DFT results

| Compound | Case | Method | Remark | In 1s XPS binding energy shift (initial-state approximation) referenced to the mean of all In sites in the defect-free film [eV] | Initial-state ΔBE(In 1s) vs. the same atom without the defect [eV] |
|---|---|---|---|---|---|
| a-InGaZnO4 (cooling rate 270 K/ps) | In atom (bonded to 6 O; 3.54 Å from the defect) at interstitial H (charge -1; as a hydroxyl; nearest metals Zn at 2.6 Å, In at 2.7 Å, In at 2.7 Å, In at 2.7 Å and In at 2.9 Å) | DFT (r2SCAN) | not checked against measurements; a learned potential made the glass; it may ionize in a larger cell; metals trap two of the electrons, and in HSE06 such forms are almost never as stable as charge +1; without the cell's charged background, about 0.2 eV higher per unit of positive charge; with the core hole its sign may differ | -0.08 | 0.07 |